Calculated properties

At the r2SCAN+rVV10 level, grossite CaAl4O7 (100) grown on orthorhombic KCuO2 (010) shows a work of separation of 0.877 J/m2, a shortest nearest-neighbour distance across the interface of 2.39 Å and an interface dipole of 1.86 eV. At the r2SCAN+rVV10 level, body-centered cubic Na (110) grown on L21 Co2FeGa (110) shows a work of separation of 1.43 J/m2, a shortest nearest-neighbour distance across the interface of 2.79 Å and an interfacial contact potential of -1.71 eV. According to r2SCAN+rVV10, cubic YPd3 (111) grown on rhombohedral As (0001) has a work of separation of 1.68 J/m2, a shortest nearest-neighbour distance across the interface of 2.43 Å and an interfacial contact potential of -0.277 eV. At the r2SCAN+rVV10 level, tetragonal Ca3BN3 (110) grown on monoclinic TaON (100) shows a work of separation of 1.12 J/m2, a shortest nearest-neighbour distance across the interface of 2.27 Å and an interface dipole of -2.54 eV. According to r2SCAN+rVV10, Fd-3m LiGa(111) on Fm-3m Au(111) has a work of separation of 1.69 J/m2, a shortest nearest-neighbour distance across the interface of 2.39 Å and an interfacial contact potential of -1.99 eV. At the r2SCAN+rVV10 level, C49 ZrSi2 (010) grown on α-Ga (001) shows a work of separation of 2.41 J/m2, a shortest nearest-neighbour distance across the interface of 2.79 Å and an interfacial contact potential of -0.233 eV. According to r2SCAN+rVV10, Fm-3m GeTe(110) on R-3m Sr3P2O8(01-12) has a work of separation of 0.436 J/m2, a shortest nearest-neighbour distance across the interface of 1.97 Å and an interface dipole of 1.31 eV. At the r2SCAN+rVV10 level, cubic AlP (111)A grown on antifluorite Na2O (111) shows a work of separation of 1.88 J/m2, a shortest nearest-neighbour distance across the interface of 1.87 Å and an interface dipole of 4.27 eV. According to r2SCAN+rVV10, Im-3m Li(110) on P63mc AlN(10-10) (remark: this method failed a lab check: work of separation) has a work of separation of 1.57 J/m2. At the r2SCAN+rVV10 level, hexagonal TaSi2 (0001) grown on cubic VH2 (110) shows a work of separation of 3.77 J/m2, a shortest nearest-neighbour distance across the interface of 2.02 Å and an interfacial contact potential of 0.404 eV. At the r2SCAN+rVV10 level, cubic AuZn (110) grown on hexagonal PrBr3 (10-10) (remark: this method failed a lab check: work of separation) shows a work of separation of 0.329 J/m2. At the r2SCAN+rVV10 level, orthorhombic Ca2SnO4 (010) grown on cubic CeO2 (111) shows a work of separation of 1.52 J/m2, a shortest nearest-neighbour distance across the interface of 2.07 Å and an interface dipole of 0.853 eV. At the r2SCAN+rVV10 level, P63/mmc C(0001) on Cmcm SnSe(010), fit 2 (remark: this method failed a lab check: work of separation) shows a work of separation of 0.348 J/m2. According to r2SCAN+rVV10, tetragonal Fe2B (101) grown on cubic LiI (100) (remark: this method failed a lab check: work of separation) has a work of separation of 0.579 J/m2. At the r2SCAN+rVV10 level, Cu3Au-type NbIr3 (110) grown on cubic CaF2 (110) (remark: this method failed a lab check: work of separation) shows a work of separation of 1.40 J/m2. According to r2SCAN+rVV10, bct In (110) grown on orthorhombic RuB2 (110) has a work of separation of 1.87 J/m2, a shortest nearest-neighbour distance across the interface of 2.35 Å and an interfacial contact potential of -1.29 eV.